Simulation summary

gas-phase reaction WF6 + Si(OCH3)(OSiH3)3 → W(OSi(OSiH3)3)F5 + CH3F, second reactant: a molecular model of a methoxy group; surface modeled: silica / ωB97X-D3(BJ) / entropy of reaction at 298 K and 1 bar: -20.6 J/(mol K) / ΔZPVE from reactants to products: -1.2 kJ mol⁻¹
the gas-phase ligand exchange BBr3 + Si2H6 → BHBr2 + SiH3SiH2Br / ωB97X-D3(BJ) / entropy of reaction at 298 K and 1 bar: 25.1 J/(mol K) / ΔZPVE from reactants to products: 4.9 kJ mol⁻¹
gas-phase reaction Hf(CH3)2Cp2 + Si(NH2)4 → Hf(NHSi(NH2)3)(CH3)2Cp + CpH, second reactant: a molecular model of an amino group; surface modeled: silicon nitride / ωB97X-D3(BJ) (remark: the new group bends back onto the metal, which a surface may not allow) / entropy of reaction at 298 K and 1 bar: 14.3 J/(mol K) / ΔZPVE from reactants to products: -3.5 kJ mol⁻¹
ligand-exchange pathway from Pt(CH$_2$CHCH$_2$)$_2$ + Al(CH$_3$)$_3$ to Pt(CH$_2$CHCH$_2$)(CH$_3$) + Al(CH$_2$CHCH$_2$)(CH$_3$)$_2$ in the gas phase / ωB97X-D3(BJ) / entropy of reaction at 298 K and 1 bar: 35.4 J/(mol K) / ΔZPVE from reactants to products: -0.5 kJ mol⁻¹
gas-phase protolysis Mo(CH2CHCH2)Cp(CO)2 + CH3OH → Mo(CH3O)Cp(CO)2 + CH3CHCH2 / ωB97X-D3(BJ) / entropy of reaction at 298 K and 1 bar: 30.9 J/(mol K) / ΔZPVE from reactants to products: -5.2 kJ mol⁻¹
gas-phase reaction Hf(CH3O)(MeCp)2(CH3) + SiH3NHSiH3 → Hf(N(SiH3)2)(CH3O)(MeCp)2 + CH4, second reactant: a molecular model of an imide bridge; surface modeled: silicon nitride / ωB97X-D3(BJ) / entropy of reaction at 298 K and 1 bar: -72.0 J/(mol K) / ΔZPVE from reactants to products: 3.0 kJ mol⁻¹
the gas-phase addition OsO4 + CH4 → OsO2(CH3O)(OH) / ωB97X-D3(BJ) / entropy of reaction at 298 K and 1 bar: -111.2 J/(mol K) / ΔZPVE from reactants to products: 14.6 kJ mol⁻¹
gas-phase ligand exchange MoH2Cp2 + AlCl3 → MoHCp2Cl + AlHCl2 / ωB97X-D3(BJ) / entropy of reaction at 298 K and 1 bar: 9.4 J/(mol K) / ΔZPVE from reactants to products: -1.1 kJ mol⁻¹
AlF$_3$ + SiF$_2$ → Al(SiF$_3$)F$_2$ (insertion, gas phase) / ωB97X-D3(BJ) / entropy of reaction at 298 K and 1 bar: -152.0 J/(mol K) / ΔZPVE from reactants to products: 7.7 kJ mol⁻¹
gas-phase silyl group transfer between Ga(C$_2$H$_5$)$_3$ and Si$_2$H$_6$ producing Ga(C$_2$H$_5$)$_2$(SiH$_3$) and SiH$_3$CH$_2$CH$_3$ / ωB97X-D3(BJ) / entropy of reaction at 298 K and 1 bar: 22.3 J/(mol K) / ΔZPVE from reactants to products: 2.8 kJ mol⁻¹
gas-phase reaction WCl5 + B(OH)(OSiH3)2 → W(OB(OSiH3)2)Cl4 + HCl, second reactant: a molecular model of boron's hydroxyl; surface modeled: silica / ωB97X-D3(BJ) / entropy of reaction at 298 K and 1 bar: -25.3 J/(mol K) / ΔZPVE from reactants to products: -11.6 kJ mol⁻¹
the gas-phase reaction SiCl3(CH2CH2CH3) + SiH3NHSiH3 → SiCl2(N(SiH3)2)(CH2CH2CH3) + HCl, second reactant: a molecular model of an imide bridge; surface modeled: silicon nitride / ωB97X-D3(BJ) / entropy of reaction at 298 K and 1 bar: -51.6 J/(mol K) / ΔZPVE from reactants to products: -6.4 kJ mol⁻¹
ligand-exchange pathway from Co(CH$_2$CHCH$_2$)(CO)$_3$ + SiH$_2$Cl$_2$ to CoCl(CO)$_3$ + SiH$_2$ClCH$_2$CHCH$_2$ in the gas phase / ωB97X-D3(BJ) / entropy of reaction at 298 K and 1 bar: 59.9 J/(mol K) / ΔZPVE from reactants to products: -10.7 kJ mol⁻¹
the gas-phase reaction Ru(EtCp)2 + Si(OH)(NH2)3 → Ru(OSi(NH2)3)(EtCp) + EtCpH, second reactant: a molecular model of a silanol on nitride; surface modeled: silicon nitride; EtCpH: 1-ethylcyclopentadiene / ωB97X-D3(BJ) (remark: the new group bends back onto the metal, which a surface may not allow) / entropy of reaction at 298 K and 1 bar: 16.2 J/(mol K) / ΔZPVE from reactants to products: -1.7 kJ mol⁻¹
gas-phase reaction between AlH(CH$_3$)$_2$ and atomic Cl yielding Al(CH$_3$)$_2$ and HCl by abstraction / ωB97X-D3(BJ) / entropy of reaction at 298 K and 1 bar: 15.5 J/(mol K) / ΔZPVE from reactants to products: -1.2 kJ mol⁻¹
gas-phase silyl group transfer between GeCl$_4$ and SiH$_4$ producing GeCl$_3$SiH$_3$ and HCl / ωB97X-D3(BJ) / entropy of reaction at 298 K and 1 bar: 21.9 J/(mol K) / ΔZPVE from reactants to products: -2.1 kJ mol⁻¹
the gas-phase reaction Si(CH3)3(N(CH3)2) + Si(NH2)(OSiH3)3 → Si(CH3)3(NHSi(OSiH3)3) + HN(CH3)2, second reactant: a molecular model of an amino group on oxide; surface modeled: silicon oxynitride / ωB97X-D3(BJ) / entropy of reaction at 298 K and 1 bar: -27.2 J/(mol K) / ΔZPVE from reactants to products: 3.3 kJ mol⁻¹
gas-phase protolysis Al(N(CH3)2)3 + HCOOH → Al(N(CH3)2)2(HCOO) + HN(CH3)2 / ωB97X-D3(BJ) / entropy of reaction at 298 K and 1 bar: 6.5 J/(mol K) / ΔZPVE from reactants to products: 2.6 kJ mol⁻¹
the gas-phase ligand exchange TaBr5 + Zn(C2H5)2 → Ta(C2H5)Br4 + Zn(C2H5)Br / ωB97X-D3(BJ) / entropy of reaction at 298 K and 1 bar: 3.8 J/(mol K) / ΔZPVE from reactants to products: 2.7 kJ mol⁻¹
gas-phase silylation Ni(acac)2 + SiH4 → Ni(SiH3)(acac) + Hacac, Hacac: acetylacetone (enol), acac: acetylacetonate / ωB97X-D3(BJ) (remark: a ground state's spin is unsure) / entropy of reaction at 298 K and 1 bar: 52.3 J/(mol K) / ΔZPVE from reactants to products: 7.7 kJ mol⁻¹
ligand-exchange pathway from WF$_6$ + SiH$_2$Cl$_2$ to WHF$_5$ + SiHCl$_2$F in the gas phase / ωB97X-D3(BJ) / entropy of reaction at 298 K and 1 bar: 41.3 J/(mol K) / ΔZPVE from reactants to products: -0.1 kJ mol⁻¹